First-principles data

Task: estimate the rigid-ion Morse (force field) result for MgCo4O5 in R3m.
Answer: bulk modulus B0 119 GPa